Computed values

According to HSE06, a (10-10)-oriented film of YRhZn (~12 Å thick, indexed on the ordered crystal's axes, outermost Rh replaced by Pd) has a WF of 3.07 eV.
According to r2SCAN, the orthorhombic HfMoGe (100) surface [Pnma] (7.0 Å thick film) has a WF of 3.13 eV.
At the r2SCAN+rVV10 level, the cubic Ta$_2$MoFe (110) surface [Fm-3m] (8.8 Å thick film) shows a WF of 4.75 eV.
At the LDA level, substitutional vanadium on the Hf site in a sheet of TaHfS2Se2 (site fraction 1/6) (remark: doubtful) shows a WF of 5.23 eV.
According to r2SCAN+D3(BJ), the (110) surface of V5Al4 [I4/mmm] (6.1 Å film) has a WF of 4.60 eV.
At the r2SCAN level, the (100) surface of Sr2CuO2ClBr [I4mm] (5.9 Å film) shows a WF of 4.53 eV.
According to PBEsol, a (010) film of TaWSi (about 9 Å thick ({100} on the underlying tetragonal axes), with Zr for the outermost Ta) has a WF of 3.49 eV.
According to HSE06, the (10-10) surface of Pd7Cu4Ga [P-3m1] (3.7 Å film) has a WF of 4.59 eV.
According to HSE06, the (100) surface of CaRh2GaSi [I4mm] (6.2 Å film) has a WF of 3.97 eV.
At the PBEsol level, the (101) surface of Zr5Fe4Rh [P4/mmm] (6.2 Å film) shows a WF of 3.88 eV.
According to r2SCAN, the rhombohedral La$_2$PTe (11-20) surface [R3m] (8.5 Å thick film) has a WF of 2.75 eV.
At the PBEsol level, $\mathrm{Ga_{Sn}}$ in a sheet of ZrSnSe$_4$ (25% Ga-doped) shows a WF of 5.95 eV.